Calculated properties

According to LAK on r2SCAN geometries, a Zn atom (bonded to 5 O at 1.95 to 2.19 Å) in underdense amorphous InGaZnO4 of density 5.53 g/cm³ (quenched sample no. 2, free of defects) (remark: such values missed their lab check; a learned potential made the glass) has a quadrupole coupling C_Q of ⁶⁷Zn of -19.7 MHz.

According to scalar-relativistic r2SCAN, an isolated pair of neutral Al and Ag atoms (lowest electronic state found) has an energy of the next electron configuration found above the lowest (1.6 Å apart) of 0.30 eV, an energy of the next electron configuration found above the lowest (1.8 Å apart) of 0.54 eV, an energy of the next electron configuration found above the lowest (2 Å apart) of 0.72 eV and an energy of the next electron configuration found above the lowest (2.2 Å apart) of 0.86 eV.

According to r2SCAN+rVV10, an O atom (in C6H15O3Si; bonded to C and Si; one of 2 alike) of the adsorbed product of the step O-H* + Si(OEt)4 → O-Si(OEt)3* + EtOH on amorphous SiO2 surface at a coverage of 4.1 OH per nm² (adsorption density 0.69 nm⁻²) (remark: one small patch, and a learned potential made the glass; the surface is metastable, as it has a lower form; the product may have lower forms) has a bond length O-C of 1.44 Å, a bond length O-Si of 1.62 Å and a height above the adsorbate-free surface's top heavy atom of 1.5 Å.

According to r2SCAN+rVV10//rev-vdW-DF2, scission of surface-bound Ru(CH2CHCH2)2 into surface-bound Ru(CH2CHCH2) and CH2CHCH2 on Ru(0001) (remark: this method puts whole depositions too far uphill) has a reaction energy (each species adsorbed separately) of -0.08 eV.

According to r2SCAN, a Ga atom (bonded to 4 O; 2.59 Å from the defect) at interstitial H (charge -1; as H on metal; nearest metals Ga at 1.6 Å, Zn at 2.1 Å, Ga at 2.6 Å, Zn at 2.7 Å and Ga at 3.1 Å) in amorphous indium gallium zinc oxide with an atomic ratio of In:Ga:Zn = 1:1:2 (remark: such values missed their lab check; a learned potential made the glass; usually not the lowest form at this charge) has a quadrupole coupling C_Q of ⁷¹Ga of 25.6 MHz and a field-gradient asymmetry η of 0.73.

According to transition-state theory on rev-vdW-DF2//r2SCAN+rVV10, the etch step (*N)2(*NH)ZrF + HF(g) + H2O(g) → (*N)2ZrF2···*NH2 + H2O(g) (HF adding across the Zr-N back bond (to *NH), with H2O as the proton's relay; Zr in place of the reacting Si atom; the site also has a dative bond to *NH) on NH2/NH-terminated β-Si3N4(0001) (6.0 NH2/nm², 6.0 NH/nm²) (1.50 nm² surface cell) (remark: r2SCAN+rVV10 missed its lab check on barriers) has a log10 of the rate constant of crossing the barrier in s⁻¹ (from the adsorbed state, 25 °C) of 7.1, a log10 of the rate constant of crossing the barrier in s⁻¹ (from the adsorbed state, 250 °C) of 9.5 and a log10 of the rate constant of crossing the barrier in s⁻¹ (from the adsorbed state, 600 °C) of 10.9.

At the transition-state theory on rev-vdW-DF2//r2SCAN+rVV10 level, the reaction [C6H5N]H* + Ru(EtCp)2 → [C6H5N]Ru(EtCp)* + EtCpH (Ru(EtCp)2 = bis(ethylcyclopentadienyl)ruthenium) at a full inhibitor layer of aniline (bound by aniline + OH* → C6H6N* + H2O; 4.5 per nm²), less one molecule per cell, on a-Al2O3 with a surface OH coverage of 7.2 per nm² (A = 1.11 nm², P = 10 Pa) (remark: not checked against measurements; a higher saddle may lie on the way; crowded by its periodic images; one patch of a glass that a learned potential made; the slab has a lower form; with estimated vibrations) shows a Arrhenius activation energy of the reaction from the adsorbed state (250 °C) of 3.84 eV and a log10 of the rate constant of the reaction from the adsorbed state in s⁻¹ (250 °C) of -25.1.

At the transition-state theory on HSE06-D3(BJ)//r2SCAN+rVV10 level, tetrakis(dimethylamido)hafnium adsorbed on a full inhibitor layer of methanesulfonic acid (bound by MeSO3H + OH* → CH3SO3* + H2O; 4.2 per nm²) on a-HfO2 with a surface OH coverage of 6.7 per nm² (A = 1.19 nm², P = 10 Pa) (remark: not checked against measurements; one patch of a glass that a learned potential made; with estimated vibrations) shows a log10 of the equilibrium fractional coverage by the intact molecule, ignoring reactions (250 °C) of -13.5.

According to PBEsol ΔSCF on r2SCAN+rVV10 geometries, an O atom (in CO; bonded to C) of reacted tricarbonyl(2,3-dimethylbutadiene)ruthenium (split into C8H10O2Ru (on W) and CO (on W)) on bare W(110) (coverage 0.88 per nm²) (remark: its lab check passed, but had no case like this; other products may be lower) has a core-level O 1s binding energy (from the Fermi level, calibrated to one measured line) of 531.10 eV.

According to B2GP-PLYP-D3(BJ)//ωB97X-D3(BJ), the gas-phase dissociation SnCl2(NMe2) → SnCl(NMe2) + Cl (remark: not checked against measurements) has a bond dissociation energy at 0 K of 2.09 eV.

At the r2SCAN + Boltzmann transport level, β-WB (remark: this method missed its lab check) shows an electron mean free path at 295 K, as ρλ over the phonon-limited resistivity (along a) of 5.47 nm, an electron mean free path at 295 K, as ρλ over the phonon-limited resistivity (along b) of 6.29 nm, an electron mean free path at 295 K, as ρλ over the phonon-limited resistivity (along c) of 5.10 nm, a current-weighted electron mean free path at 295 K (along a) of 5.95 nm, a current-weighted electron mean free path at 295 K (along b) of 6.97 nm and a current-weighted electron mean free path at 295 K (along c) of 6.05 nm.

According to RPBE//rev-vdW-DF2, the reaction Ti(CH3)Cp2* → Ti(CH3)(Cp)* + (Cp)* on Al-terminated Al3Ti(110) (remark: DFT didn't follow the whole path) has an activation barrier from the adsorbed reactant of 1.16 eV.

According to r2SCAN+rVV10, Al(111) + 3.6 Cl/nm² (adsorbed on the bare surface) (0.83 nm² surface cell) (remark: a rebuilt layer, which a real surface needn't reach; from a provisional projection) has a mean ICOHP of the intact back bonds to Al before the modification (lifted surface Al bonded to 3 Cl of the added atoms) of -2.21 eV and a mean ICOHP of the intact back bonds to Al after the modification (lifted surface Al bonded to 3 Cl of the added atoms) of -2.63 eV.

According to r2SCAN+rVV10//rev-vdW-DF2, the reaction C2H4* → 2 CH2* on Si-terminated C49-TiSi2(021) (axes a < c < b) (remark: not checked against measurements) has a reaction energy (each species adsorbed separately) of 0.00 eV.

According to rev-vdW-DF2, CNH2* dissociation into NH2* and C* on Mo(111) (remark: this method missed its lab check) has an activation barrier from the adsorbed reactant of 0.91 eV.

At the HSE06 on r2SCAN geometries level, an extra Cd atom in organosilicate glass (SiCOH) with CH2 as a quarter of its bridges (mean over cells' lowest sites) (remark: not checked against measurements; the glass is a bond-switching model) shows a transition level above valence band (+2/+1) of 1.51 eV and a transition level above valence band (+1/0) of 1.83 eV.

At the PBEsol on HSE06 geometries level, an N dangling bond (backed by two Si) with O in place of the N (charge 0; 1.9 Å into the amorphous SiO2 from the interface; nearest its centre are O at 0.0 Å, Si at 1.6 Å and Si at 1.6 Å) in a stack of nitrided SiO2 film on the Si(001) substrate (remark: atoms' shifts narrowly missed their lab check; one small model of the interface) shows an initial-state O 1s binding-energy shift caused by the defect (one atom 3.3 Å from the defect's centre) of -0.20 eV, an initial-state O 1s binding-energy shift caused by the defect (one atom 3.5 Å from the defect's centre, the lower in value of 2 sorts there) of -0.09 eV, an initial-state O 1s binding-energy shift caused by the defect (one atom 3.5 Å from the defect's centre, the higher in value of 2 sorts there) of 0.01 eV, an initial-state Si 2p binding-energy shift caused by the defect (one atom 3.5 Å from the defect's centre) of 0.07 eV, an initial-state Si 2p binding-energy shift caused by the defect (one atom 3.6 Å from the defect's centre) of -0.09 eV and an initial-state Si 2p binding-energy shift caused by the defect (one atom 3.7 Å from the defect's centre) of 0.01 eV.

According to r2SCAN, an O vacancy near the interface of Hf0.5Zr0.5O2/SiO2 on the (001) surface of Si (0.1 Å into the amorphous Hf0.5Zr0.5O2 from interface 2, the first interface of SiO2 with Hf0.5Zr0.5O2, total charge +1, reaction: H in the O vacancy → the vacancy + H on a nearby anion) (remark: one path at one site in one model; not checked against measurements) has a forward barrier of 1.86 eV.

According to r2SCAN on r2SCAN+rVV10 geometries, one Ne atom in a-ZrO2 (one amorphous cell, at its Zr4O4 ring bottleneck, nearest atom 1.53 Å from the center in the gas-free matrix, minimum penetrant–matrix distance Ne–O 2.11 Å) (remark: not checked against measurements; a learned potential made the glass) has a barrier to permeation (highest point of the easiest path through the glass, relative to the free gas) of 3.13 eV and a barrier to diffusion (highest point of the easiest path through the glass, relative to the lowest site) of 2.39 eV.

At the PBEsol on HSE06 geometries level, a Mn_i center in diamond cubic Si (Fd-3m) (charge +2, spin 5/2, about Td symmetry, nucleus: Mn with 10 Si at 2.48 to 2.77 Å, part of the defect and with the most spin) (remark: not checked against measurements) shows a quadrupole coupling eQVzz/h of ⁵⁵Mn of 0.00 MHz.

According to PBE0-D3(BJ)/SMD//B3LYP-D4, aqueous-phase Ge–O bond scission by HF + H3O⁺ in the GeO2 model cluster GeCl(OH)2-OGeH3 (with 3 extra water molecules treated explicitly, 1 mol L⁻¹ preassembled etchant, via an associative pathway) (remark: this method missed its lab check; in ωB97M-V/SMD it lies below a neighboring minimum, so is no barrier from that side) has a Gibbs energy of the second transition state relative to the separated reactants (H transfer, 25 °C) of 19.2 kJ/mol.

According to r2SCAN+rVV10, a free-standing (0001) film of 8 cation layers cut from layered hexagonal (P63/mmc) GaN (3.3 x 3.3 x 4.7 Å reference cell for hkl, uncovered surfaces) (remark: not checked against measurements; the k-mesh can miss a band edge) has an electron affinity (from the bulk band edge, mean of both faces) of 3.16 eV.

According to ωB97M-V//ωB97X-D3(BJ), the polar dissociation of an isolated AuCl2 molecule to AuCl⁺ and Cl⁻ by electron impact (remark: not checked against measurements) has a thermochemical threshold energy at 0 K of 9.05 eV.

At the HSE06 level, a W_i center in tetragonal PbTiO3 (P4mm) (remark: the guest may have taken a host atom's site; this charge state isn't settled) shows a distance from the W atom to its nearest neighbour, O (charge +6) of 1.75 Å, a distance from the W atom to its nearest neighbour, O (charge +5) of 1.75 Å and a distance from the W atom to its nearest neighbour, O (charge +3) of 1.74 Å.